Computed values

HSE06 hybrid DFT gives SiO2 in R-3c, no. 167 a calculated band-gap energy of 7.59 eV. Experiment gives SiO2 (amorphous, fused silica) a band gap of 8.7 eV. r2SCAN+rVV10 gives Li2Ge2TeSe2 in R-3m, no. 166 a calculated band-gap energy of 1.26 eV. HSE06 hybrid DFT predicts that TiSi5O12 in C2, no. 5 has a calculated band-gap energy of 6.36 eV. HSE06 hybrid DFT gives Li2ScZrSb8O15N in C2, no. 5 a calculated band-gap energy of 3.10 eV. HSE06 hybrid DFT gives Mn3TaO8 (manganese tantalum oxide) in C2/m, no. 12 a calculated band-gap energy of 0.97 eV. r2SCAN meta-GGA gives NbMo2C2 (niobium molybdenum carbide) in R-3m, no. 166 a calculated band-gap energy of 0.00 eV. r2SCAN meta-GGA gives Y2Rh intermetallic in Fm-3m, no. 225 a calculated band-gap energy of 0.00 eV. HSE06 hybrid DFT predicts that MoO(SO4) in P4/n, no. 85 has a calculated band-gap energy of 1.78 eV. DFT (PBEsol) predicts that Ti2MoC2O in P63/mmc, no. 194 has a calculated band-gap energy of 0.00 eV. r2SCANh predicts that cubic SrTiO3 in Pm-3m, no. 221 has a calculated band-gap energy of 3.11 eV. Experiment gives it a band gap of 3.3 eV (perovskite). HSEsol gives CsVWO6 (cesium vanadium tungsten oxide) in Cc, no. 9 a calculated band-gap energy of 4.08 eV. G0W0 with spin-orbit coupling gives MgZnSe2 (magnesium zinc selenide) in Pmn21, no. 31 a calculated band-gap energy of 3.43 eV. HSE06 hybrid DFT gives CdSnN2 in R-3m a calculated band-gap energy of 0.87 eV. r2SCANh predicts that Lu2W2O9 (lutetium tungsten oxide) in Cmce, no. 64 has a calculated band-gap energy of 4.68 eV. DD-RSH-CAM with spin-orbit coupling predicts that YBiAl2O6 in Pmc21 has a calculated band-gap energy of 4.71 eV. HSE06 hybrid DFT predicts that SnGe2Te3 in P3m1, no. 156 has a calculated band-gap energy of 0.00 eV. HSE06+D3 gives WCl3 (tungsten chloride) in P-62m, no. 189 a calculated band-gap energy of 2.39 eV. HSE06 hybrid DFT predicts that CaPb4Se5 (calcium lead selenide) in I4/m, no. 87 has a calculated band-gap energy of 1.43 eV. PBE0 gives NaAlSi6O(CN2)4N6 in P21, no. 4 a calculated band-gap energy of 6.50 eV. DD-r2SCANH with spin-orbit coupling predicts that Cd3Ga2As2Se2S in Imm2, no. 44 has a calculated band-gap energy of 1.37 eV. HSE06 hybrid DFT predicts that TlBiTe2 (thallium bismuth telluride) in R-3m, no. 166 (remark: without spin-orbit coupling) has a calculated band-gap energy of 0.67 eV. r2SCAN+D4 predicts that NbWONI4 in P1, no. 1 has a calculated band-gap energy of 1.50 eV. vdW-DF-cx predicts that TlY2Te4 in R-3m has a calculated band-gap energy of 0.00 eV. HSE06 hybrid DFT gives BaPtO3 (barium platinum oxide) in P63cm, no. 185 a calculated band-gap energy of 3.80 eV.